r2SCAN with HSE06 band edges gives interstitial oxygen in Tb3WO6(BO3) in P6_3 a unpaired electrons (charge +2) of 0.00, a unpaired electrons (charge +1) of 1, a unpaired electrons (charge 0) of 0.00 and a unpaired electrons (charge -2) of 0.00.
r2SCAN with HSE06 band edges gives a fluorine substitutional on oxygen in CuInW2O8 in C2/c (site 8f at 0.13 0.32 0.1) a unpaired electrons (charge +1) of 0.00, a unpaired electrons (charge 0) of 1 and a unpaired electrons (charge -1) of 0.00.